Computed values

[PET-OMat-S (machine-learned potential)] Ti3RePd2 (space group P4/mmm): volume = 15.8 Å³ per atom
[r²SCAN] Lu₂Al₂GaN₅ (space group R3̄m), -1.2% [11̄00] uniaxial strain: energy relative to the unstrained cell = 1.379 meV/atom, uniaxial stress, positive in tension = -3.564 GPa
[PET-OMat-S (machine-learned potential)] HfGaZn (space group Imma) (remark: without LO-TO splitting): top optical phonon = 293 cm⁻¹
[r²SCAN] Ag₂GaBO₄ (space group I4̄), under biaxial strain of +1.5% in the (001) plane: volume = 11.3 Å³ per atom
[r²SCAN] PtRh2 (space group I4/mmm): resistivity times mean free path, ρλ (in the basal plane) = 3.430 10⁻¹⁶ Ω m², resistivity times mean free path, ρλ (along c) = 4.111 10⁻¹⁶ Ω m²
[GGA-PBEsol] YAgCu (space group I4mm) (remark: without LO-TO splitting): top optical phonon = 189 cm⁻¹
[GGA-PBEsol] Sr3SbBr3 (space group Pm-3m): mean electron mass = 0.36 electron masses
[HSE] MgTiN2 (space group R-3m), +3% biaxial strain in the (0001) plane: calculated smallest direct gap = 2.501 eV, energy relative to the unstrained cell = 29.39 meV/atom, mean in-plane stress, positive in tension = 16.05 GPa
[WC] AgAuZnCl₄ (space group I4̄): hole mass (harmonic mean over directions) = 2.844 m_e
[PET-OMAD-S (machine-learned potential)] ordered Nb₀.₅Ta₀.₅C (space group P4mm): shear modulus (Hill average) = 148.4 GPa, Young's modulus (Hill average) = 380.8 GPa, elastic constant C11 = 477.1 GPa, elastic constant C12 = 263.7 GPa, elastic constant C13 = 139.3 GPa, elastic constant C33 = 590.6 GPa
[MS2] tungsten (W) (space group Pm3̄n): density of states within about 0.2 eV of the Fermi level = 0.302 states/eV per atom
[HSE] ordered MgHf₀.₅Ti₀.₅O₃ (space group R3), [0001] axis strained by +1.5%, remaining dimensions unchanged: calculated smallest direct gap = 5.472 eV
[r²SCAN] VTa2B2 (space group P4/mbm): resistivity at 300 K = 9.6 μΩ cm
[r²SCAN+rVV10] V₄C₃O (space group Cmmm): volume = 9.0 Å³ per atom
[GGA-PBEsol] NbRhNi (space group P63/mmc): density = 10.30 g/cm³, mean distance to the nearest neighbour = 2.510 Å, lattice constant a = 4.230 Å, lattice constant c = 5.294 Å, mean distance from the Nb site to its 11 nearest neighbours = 2.662 Å
[rev-vdW-DF2] ordered Ga₀.₅Al₀.₅As₀.₇₅Sb₀.₂₅ (space group C2), under biaxial strain of -3% in the (001) plane: energy relative to the unstrained cell = 16.64 meV/atom, mean in-plane stress, positive in tension = -3.678 GPa